We ran DFT-r2SCAN on Y2CoGe2 (space group C2/m) and found that its net spin moment is 0.10 Bohr magnetons per atom.